Computed values

Nb dissolved in cubic Al3Sc (scandium trialuminide) (space group Pm-3m, #221) (rich limits set by the pure elements or spontaneous vacancies, ignoring other compounds) was studied in r²SCAN (remark: this method missed its lab check; this route is in doubt), where its activation energy for Al-vacancy-mediated diffusion at equilibrium under Al-rich conditions, referenced to the most stable site equals 5.09 eV and its equilibrium Ea for Al-vacancy-assisted diffusion from the ground-state site, Sc-rich equals 2.11 eV.

Ge dissolved in tetragonal CuAl2 (copper dialuminide) (space group I4/mcm, #140) (rich limits set by the pure elements or spontaneous vacancies, ignoring other compounds) was studied in optB86b-vdW on r2SCAN geometries (remark: the same calculation in r2SCAN missed its lab check), where its equilibrium Ea for Al-vacancy-assisted diffusion from the ground-state site, Cu-rich equals 1.66 eV and its activation energy for Al-vacancy-mediated diffusion at equilibrium under Al-rich conditions, referenced to the most stable site equals 1.90 eV.

Dissolved Cu in TiAl3 (space group I4/mmm) (rich limits set by the pure elements or spontaneous vacancies, ignoring other compounds) was studied in RPBE on r2SCAN geometries (remark: the same calculation in r2SCAN missed its lab check; this route is in doubt), where its equilibrium Ea for Al-vacancy-assisted diffusion from the ground-state site, Ti-rich equals 2.76 eV and its activation energy for Al-vacancy-mediated diffusion at equilibrium under Al-rich conditions, referenced to the most stable site equals 3.62 eV.